Simulation summary

1. (111)-oriented SrTiO$_{3}$/SrZrO$_{3}$ perovskite superlattice, 3/1 cation-layer stacking, stress-free: PBEsol (remark: not checked against measurements) energy relative to 0.75 perovskite SrTiO3 + 0.25 perovskite SrZrO3 60.0 meV per formula unit